When zinc-blende aluminium phosphide [F-43m] is calculated with WC, the calculated band-gap energy is 1.46 eV. In the lab, AlP (F-43m) shows a band gap of 2.42 eV (298 K).
We ran PET-OMat-S (machine-learned potential) on As1 Ga1 In1 P1 (11-20) [R3m] (d_slab = 10.4 Å) and found that its surface energy is 0.56 J/m2.
When the (10-10) facet of WN (tungsten mononitride) [P6_3mc] (d_slab = 5.1 Å) is calculated with SevenNet-l3i5 (machine-learned potential), the surface energy is 1.19 J/m2.
We ran r2SCAN on zinc-blende magnesium selenide (110) (d_slab = 10.5 Å) and found that its surface energy is 0.55 J/m2.
We ran LDA on the (001) surface of Au [I4/mmm] (8.6 Å film) (remark: doubtful) and found that its N(E) within ~0.2 eV of EF is 0.328 states/eV per atom.
When Cd2 S1 Te2 Zn1 (010) [Cm] (d_slab = 6.6 Å) is calculated with PET-OMAD-S (machine-learned potential), the surface energy is 0.32 J/m2.
We ran PBEsol on Ba1 Mo1 S3 (10-10) [P6_3/mmc] (d_slab = 5.8 Å) and found that its average nearest-neighbour interatomic distance is 2.556 Å, its film thickness (nucleus to nucleus) is 3.867 Å and its smallest interatomic separation is 2.410 Å.
We ran HSE06 on Ag2 Bi1 Cs3 K1 Sb1 [Pm] (remark: doubtful: it includes the strain energy of another functional's geometry) and found that its formation energy referenced to the Amm2 phases of K4Ag2SbBi and Cs4Ag2SbBi is 6.683 meV/atom.
We ran PBEsol on Co1 Cu5 Pt1 (010) [Cm] (d_slab = 6.5 Å) and found that its average nearest-neighbour interatomic distance is 2.430 Å, its film thickness (nucleus to nucleus) is 5.184 Å and its smallest interatomic separation is 2.282 Å.
When a neutral vacancy on the Ge sublattice (site 1 of 5) in Ge5 N8 Si1 [Pm] (periodic cell with 28 atoms) is calculated with PBEsol (remark: doubtful: the moment doesn't fit the electron count, so bands are partly filled on this k-mesh), the net spin magnetisation per cell is 3.671 μ_B and the max. atomic spin moment ms is 0.698 μ_B.
When the (110) surface of MnCoB4 [Pmm2] (4.7 Å film) is calculated with LDA, the calculated band-gap energy is 0.00 eV.
We ran optB86b-vdW on Al4 Cu1 O8 Zn1 [F-43m] (remark: doubtful) and found that its N(E) within ~0.4 eV of EF is 0.240 states/eV per atom and its spin polarization near EF is -76.94 %.
We ran PBE on In1 O3 Sc1 [Pna2_1] and found that its CBM effective mass is 0.37 m_e.
We ran r²SCAN+rVV10 on a substitutional Pd dopant in face-centered cubic iridium (1 in every 27 substituted) and found that its N(E) within ~0.4 eV of EF is 0.931 states/eV per atom.
When Ce1 Cu2 Ge1 Si1 (100) [I4mm] (d_slab = 4.1 Å) is calculated with r2SCAN (remark: doubtful: the cell isn't fully relaxed), the calculated band-gap energy is 0.00 eV.
When a Zn dopant on an Al site (site 2 of 3) in Al3 Ga3 P1 Sb5 [P3m1] (1 in every 9 substituted) is calculated with LDA, the substitution energy E_sub is 0.44 eV.
When a neutral vacancy on the Cu sublattice in Cu1 Ni1 Pt1 [F-43m] (24-atom simulation cell, with respect to the elemental phases) is calculated with PBEsol, the formation enthalpy is -1.07 eV.
When Cr2 N2 Nb1 W1 (110) [P4mm] (d_slab = 8.5 Å) is calculated with PBE (remark: doubtful), the surface energy is 1.93 J/m2.
We ran LDA on Pb4 S3 Se1 (10-10) [R-3m] (d_slab = 6.2 Å) and found that its E_vac − E_CBM is 4.57 eV.
When CsCl-type cobalt monoaluminide (110) (d_slab = 7.9 Å) is calculated with PBEsol (remark: doubtful: it includes the strain energy of another functional's geometry), the surface energy is 2.41 J/m2.
We ran LDA on a Bi dopant on a Ti site in C1 N1 Ta1 Ti1 [R3m] (1 in every 13 substituted) (remark: doubtful: it includes the strain energy of another functional's geometry) and found that its substitution energy E_sub is 9.26 eV.
When Cu1 Ru3 [Pm-3m] is calculated with LDA, the calculated band-gap energy is 0.00 eV.
When an Y dopant on a Hf site in Hf1 Pt1 Se3 Te1 [P3m1] (1 in every 4 substituted) is calculated with PET-OMat-S (machine-learned potential) (remark: doubtful: it includes the strain energy of another functional's geometry), the substitution energy E_sub is -0.87 eV.
We ran PBE on B11 TiCu (110) (d_slab = 4.4 Å) and found that its N(E) within ~0.2 eV of EF is 1.226 states/eV per atom.